Within DFT-PBEsol, ordered In₀.₅Al₀.₅N (space group R3m, No. 160) (remark: doubtful) is found to have an average ε_∞ of 6.606 and a n_avg (long-wavelength limit, mean over directions) of 2.570.
CsCu₂Cl₃ (space group Cmcm, No. 63) ((001) biaxial strain, ε = +3%) was studied in DFT-r2SCAN (remark: doubtful), where its hole effective mass (harmonic mean over directions) equals 4.487 m_0.